Simulation summary

When YHf2Co3 (space group P4/mmm) is calculated with DFT-PBEsol, the V/N is 16.0 Å^3/atom.
We ran DFT-PBEsol on Mg2CdSe2Te (space group Cmc21) and found that its theoretical smallest valence-to-conduction band gap at the same k-point is 1.780 eV.
When B2 PtZr is calculated with TPSS, the DOS within ~0.2 eV of EF is 1.054 states/eV per atom and the mean Fermi velocity ⟨vF⟩ is 5.465 10⁵ m/s.
When 1T-niobium diselenide (-1.2% uniaxial deformation along [1-100]) is calculated with GFN1-xTB (tight binding), the DOS within ~0.2 eV of EF is 1.192 states/eV per atom, the mean Fermi velocity ⟨vF⟩ is 2.123 10⁵ m/s, the strain energy per atom is 0.295 meV per atom and the axial stress under uniaxial loading (tensile positive) is -0.624 GPa.